DFT results

Calculations on Co$_5$GaS$_8$ in F$\bar{4}$3m with DFT-r2SCAN yield an average Bader charge of Co of 0.80 e, an average Bader charge of Ga of 1.25 e and an average Bader charge of S of -0.66 e.